When a Ga atom (with a share of the trapped electrons; neighbours O at 1.84, 1.89 and 1.91 Å; nearest metal In at 2.70 Å; 1.37 Å from the defect) at an O vacancy with one H 3.8 Å away (charge -1; as H on metal; the missing O was bonded to 3 Ga; the metals nearest to the vacant site are Ga at 1.4 Å, In at 2.1 Å, Zn at 2.4 Å, Ga at 3.3 Å and Ga at 3.4 Å) in amorphous In-Ga-Zn oxide (In:Ga:Zn = 1:3:2) is calculated with r²SCAN (remark: a learned potential made the glass; metals trap two of the electrons, and in HSE06 such forms are almost never as stable as charge +1), the increase in s-electron count within the atomic sphere relative to the same atom without the defect is 0.08.

When carbon-doped GaSb (F-43m) with a dopant concentration of 2.7×10²⁰ atoms/cm³ (1.56% of the gallium replaced) (neutral dopants in a periodic supercell, lattice constants fixed at the undoped r2SCAN+rVV10 values, without SOC) is calculated with r²SCAN (remark: not checked against measurements), the position of the L conduction-band minimum relative to Ec before doping is 0.194 eV and the energy above the CBM of the electron valley 0.81 of the way from the zone center to X, without doping is 0.558 eV.